With RPBE//rev-vdW-DF2, we obtain for the reaction MoCl4* → MoCl3* + Cl* on Mo(110) precovered with 10.7 CO per nm² (1.12 nm² cell) (remark: the saddle has no imaginary mode on a rigid slab) an E$_{TS}$ − E(gas-phase reactant) of 3.08 eV. Calculations on the elementary step Ir(acac)3(ads) → Ir(CH$_3$C(O)CC(CH$_3$)O)(acac)2(ads) + H(ads) on H-precovered Ir(211) (5.5 H/nm²) (1.82 nm² cell, acac: acetylacetonate) with RPBE//rev-vdW-DF2 (remark: any barrier to entering the layer is left out) yield an E$_{TS}$ − E(gas-phase reactant) of 2.12 eV. Calculations on the reaction chd* → cyclo[CH$_2$CHCHCHCHCH]* + H* on Ru(0001) precovered with 11.8 F per nm² (1.02 nm² cell, chd: 1,3-cyclohexadiene) with RPBE//rev-vdW-DF2 (remark: the barrier may be too low, as DFT didn't follow the whole path; any barrier to entering the layer is left out) yield an E$_{TS}$ − E(gas-phase reactant) of 0.89 eV. With rev-vdW-DF2, we obtain for the reaction (CH3)2NNH2* → N(CH3)2* + NH2* on Rh(111) precovered with 3.0 CH2CHCH2 per nm² (1.01 nm² cell) (remark: this method missed its lab check on clean surfaces' barriers; any barrier to entering the layer is left out) an E$_{TS}$ − E(gas-phase reactant) of -0.48 eV.